Computed values

Formula; Space group; Functional; Shortest Pt–Zn distance [angstrom]; Shortest La–Pt distance [angstrom]
LaPtZn; Pnma; r2SCAN; 2.70; 2.99